When a 5-layer stack of BN in Ab Ca Bc Ab Ba stacking (site order: bottom to top, uppercase = anion) is calculated with rev-vdW-DF2 with spin-orbit coupling (remark: not checked against measurements), the vacuum-aligned VBM (upper-side vacuum as zero, at 0.95 of the Γ-to-K path) is -6.040 eV, the layer 1 character of the valence-band maximum (bottom layer = 1) is 0.00 %, the layer 2 character of the valence-band maximum (bottom layer = 1) is 0.00 %, the layer 3 character of the valence-band maximum (bottom layer = 1) is 1 %, the layer 4 character of the valence-band maximum (bottom layer = 1) is 37 % and the layer 5 character of the valence-band maximum (bottom layer = 1) is 63 %.
We ran HSE06 on r2SCAN+rVV10 geometries on a parallel bilayer of H-MoTe2 in AbA BcB stacking (at -1% biaxial strain, sites lettered from the bottom, anions in capitals) (remark: not checked against measurements) and found that its valence band edge E$_{v}$(K) relative to the vacuum above the top surface is -5.167 eV, its layer 1 character of the valence-band maximum (bottom layer = 1) is 1 %, its layer 2 character of the valence-band maximum (bottom layer = 1) is 99 %, its E$_{CBM}$(0.60 Γ→K) − E$_{vac}$ (top side) is -3.705 eV, its projected weight of the lowest-energy conduction band state on layer 1 from the bottom is 58 % and its projected weight of the lowest-energy conduction band state on layer 2 from the bottom is 42 %.
When a vertical heterostructure of bottom WS$_{2}$ (AbA), middle MoS$_{2}$ (BcB) and top WS$_{2}$ (CaC) monolayers (stacking order: bottom → top, anions: uppercase, in-plane lattices: strained to match) is calculated with optB86b-vdW (remark: not checked against measurements), the VBM relative to the vacuum level above is -5.527 eV and the CBM energy referenced to the top-surface vacuum level is -4.407 eV.
We ran HSE06 on r2SCAN+rVV10 geometries on an R-type WSe$_{2}$ homobilayer with AbA BcB stacking (compressed along the stacking direction at 2 GPa, stacking written bottom first, anions in caps) (remark: not checked against measurements) and found that its valence band maximum at the Γ point with respect to the top-surface vacuum level is -5.298 eV, its layer 1 character of the valence-band maximum (bottom layer = 1) is 46 %, its layer 2 character of the valence-band maximum (bottom layer = 1) is 54 %, its conduction band minimum at K relative to the top vacuum level is -3.559 eV, its projected weight of the lowest-energy conduction band state on layer 1 from the bottom is 100 % and its projected weight of the lowest-energy conduction band state on layer 2 from the bottom is 0.00 %.
When a 5-layer stack of MoS2 in AbA BcB CaC BcB CaC stacking (site order: bottom to top, uppercase = anion) is calculated with r2SCAN+rVV10 (remark: not checked against measurements), the valence band maximum at the Γ point with respect to the top-surface vacuum level is -5.545 eV, the layer 1 character of the valence-band maximum (bottom layer = 1) is 3 %, the layer 2 character of the valence-band maximum (bottom layer = 1) is 22 %, the layer 3 character of the valence-band maximum (bottom layer = 1) is 42 %, the layer 4 character of the valence-band maximum (bottom layer = 1) is 27 % and the layer 5 character of the valence-band maximum (bottom layer = 1) is 6 %.
We ran DFT (LDA) on a 4-layer stack of MoSe2 in AbA BcB AbA BaB stacking (sites lettered from the bottom, anions in capitals) (remark: not checked against measurements) and found that its VBM relative to the vacuum level above is -5.160 eV and its CBM energy referenced to the top-surface vacuum level is -4.319 eV.
When an antiparallel ZrSe$_{2}$ homobilayer with the stacking sequence AbC AcB (compressed along the stacking direction at 1 GPa, stacking written bottom first, anions in caps) is calculated with optB86b-vdW (remark: not checked against measurements), the VBM relative to the vacuum level above is -5.610 eV and the CBM energy referenced to the top-surface vacuum level is -5.292 eV.
When an antiparallel bilayer of MoSe2 on WSe2 in AbA CbC stacking (sites lettered from the bottom, anions in capitals, strained to a common lattice) is calculated with HSE06 on r2SCAN+rVV10 geometries (remark: not checked against measurements), the valence band edge E$_{v}$(K) relative to the vacuum above the top surface is -5.508 eV, the layer 1 character of the valence-band maximum (bottom layer = 1) is 100 %, the layer 2 character of the valence-band maximum (bottom layer = 1) is 0.00 %, the conduction band minimum at K relative to the top vacuum level is -3.811 eV, the projected weight of the lowest-energy conduction band state on layer 1 from the bottom is 0.00 % and the projected weight of the lowest-energy conduction band state on layer 2 from the bottom is 100 %.
We ran DFT (r2SCAN) on a monolayer of SnSe isostructural with SnS (uniaxial strain ε = +2% (zigzag), other in-plane axis fixed, optimized from a polar initial guess) (remark: not checked against measurements) and found that its VBM relative to the vacuum level above is -4.851 eV and its CBM energy referenced to the top-surface vacuum level is -3.214 eV.
We ran DFT (LDA) on a 4-layer stack of InSe in AbbA BccB AbbA BaaB stacking (site order: bottom to top, uppercase = anion) (remark: not checked against measurements) and found that its VBM relative to the vacuum level above is -5.553 eV and its CBM energy referenced to the top-surface vacuum level is -4.871 eV.
When an antiparallel HfSe$_{2}$ homobilayer with the stacking sequence AbC AcB (with +2% biaxial strain applied, stacking notation starts at the bottom, capitals mark anions) is calculated with rev-vdW-DF2 (remark: not checked against measurements), the VBM relative to the vacuum level above is -5.784 eV and the CBM energy referenced to the top-surface vacuum level is -5.125 eV.
When a 5-layer stack of GaS in AbbA BccB AbbA BccB AbbA stacking (site order: bottom to top, uppercase = anion) is calculated with DFT (LDA) (remark: not checked against measurements), the VBM relative to the vacuum level above is -5.740 eV and the CBM energy referenced to the top-surface vacuum level is -4.183 eV.
When a 5-layer stack of WS2 in AbA BcB CaC BcB AbA stacking (sites lettered from the bottom, anions in capitals) is calculated with HSE06 on r2SCAN+rVV10 geometries (remark: not checked against measurements), the valence band maximum at the Γ point with respect to the top-surface vacuum level is -5.458 eV, the layer 1 character of the valence-band maximum (bottom layer = 1) is 4 %, the layer 2 character of the valence-band maximum (bottom layer = 1) is 25 %, the layer 3 character of the valence-band maximum (bottom layer = 1) is 42 %, the layer 4 character of the valence-band maximum (bottom layer = 1) is 25 % and the layer 5 character of the valence-band maximum (bottom layer = 1) is 4 %.
We ran DFT (LDA) on an α-In$_{2}$Se$_{3}$-structured Ga$_{2}$S$_{3}$ single layer (-1% in-plane biaxial strain, relaxed starting from a polar phase, metal coordination number 4 in the lower sublayer and 6 in the upper) (remark: not checked against measurements) and found that its VBM relative to the vacuum level above is -6.849 eV and its CBM energy referenced to the top-surface vacuum level is -5.207 eV.
We ran r2SCAN+rVV10 on a 3-layer stack of MoSi2N4 in AbBcBbA BcCaCcB CbBaBbC stacking (site order: bottom to top, uppercase = anion) (remark: not checked against measurements) and found that its valence band maximum at the Γ point with respect to the top-surface vacuum level is -5.324 eV, its layer 1 character of the valence-band maximum (bottom layer = 1) is 87 %, its layer 2 character of the valence-band maximum (bottom layer = 1) is 12 %, its layer 3 character of the valence-band maximum (bottom layer = 1) is 1 %, its conduction band minimum at K relative to the top vacuum level is -3.561 eV and its projected weight of the lowest-energy conduction band state on layer 1 from the bottom is 0.00 %.
When a monolayer of NbOCl$_{2}$ isostructural with NbOI$_{2}$ (at +2% strain along the halogen-bridged axis with the other axis held, relaxed from a polar start) is calculated with HSE06 on r2SCAN+rVV10 geometries (remark: not checked against measurements), the valence band maximum relative to the vacuum above (at X) is -6.703 eV and the conduction band minimum at Y relative to the top vacuum level is -4.924 eV.
When monolayer GaSe-type AlS on a polar monolayer of CuInP2S6 (√3×√3 on 1×1 cells, rotated by 30°, the polar layer strained to fit, the polar layer's dipole away from GaSe-type AlS, which lies on its side without the Cu) is calculated with r2SCAN+rVV10 (remark: not checked against measurements), the valence band maximum relative to the vacuum above (at 0.73 of the way from Γ to M in the supercell's folded zone) is -6.360 eV, the layer 1 character of the valence-band maximum (bottom layer = 1) is 8 %, the layer 2 character of the valence-band maximum (bottom layer = 1) is 92 %, the vacuum-aligned CBM (top-surface vacuum, supercell Γ) is -4.590 eV, the projected weight of the lowest-energy conduction band state on layer 1 from the bottom is 99 % and the projected weight of the lowest-energy conduction band state on layer 2 from the bottom is 1 %.
We ran optB86b-vdW on a bilayer of WSSe (Se-W-S from the bottom) on MoSSe (Se-Mo-S from the bottom) in AbA CaC stacking (stacking order: bottom → top, anions: uppercase, in-plane lattices: strained to match) (remark: not checked against measurements) and found that its VBM relative to the vacuum level above is -5.897 eV and its CBM energy referenced to the top-surface vacuum level is -5.088 eV.
When monolayer NbOI$_{2}$ in the NbOI$_{2}$-type structure (subjected to -2% biaxial strain, after structural optimization of a polar input geometry) is calculated with DFT (PBEsol) (remark: not checked against measurements; it has no polar well), the VBM relative to the vacuum level above is -5.147 eV and the CBM energy referenced to the top-surface vacuum level is -4.521 eV.
We ran DFT (LDA) on an antiparallel bilayer of HfS2 in AbC AcB stacking (under a vertical pressure of 2 GPa, sites lettered from the bottom, anions in capitals) (remark: not checked against measurements) and found that its VBM relative to the vacuum level above is -6.317 eV and its CBM energy referenced to the top-surface vacuum level is -5.445 eV.
We ran DFT (LDA) on a two-dimensional CuInP$_{2}$S$_{6}$ monolayer of the CuInP$_{2}$S$_{6}$ type (-1% equibiaxial strain, geometry optimization from a polar initial guess, dipole moment upward) (remark: not checked against measurements) and found that its VBM relative to the vacuum level above is -5.899 eV and its CBM energy referenced to the top-surface vacuum level is -4.109 eV.
When a stack of α-In2Se3 (fourfold side down), α-In2Se3 (fourfold side up) and α-In2Se3 (fourfold side down) (bottom to top) in AbBcA BcAaB AbBcA stacking (sites lettered from the bottom, anions in capitals) is calculated with DFT (LDA) (remark: not checked against measurements), the VBM relative to the vacuum level above is -6.332 eV and the CBM energy referenced to the top-surface vacuum level is -6.058 eV.
We ran optB86b-vdW on an antiparallel bilayer of CdI2-type CaCl2 on InSe in AbbA CbA stacking (stacking order: bottom → top, anions: uppercase, in-plane lattices: strained to match) (remark: not checked against measurements) and found that its VBM relative to the vacuum level above is -5.981 eV and its CBM energy referenced to the top-surface vacuum level is -4.449 eV.
When a two-layer vdW heterostructure stacked AbA BcB with WSe$_{2}$ beneath MoSSe (S-Mo-Se from the bottom) (stacking order: bottom → top, anions: uppercase, in-plane lattices: strained to match) is calculated with DFT (LDA) (remark: not checked against measurements), the VBM relative to the vacuum level above is -4.727 eV and the CBM energy referenced to the top-surface vacuum level is -3.948 eV.